DFT results

When Si: the Si(001) surface with 2 As and 4 H added, structure 4f42d2 is calculated with r²SCAN, the E_rel (start = 0) is -2.75 eV.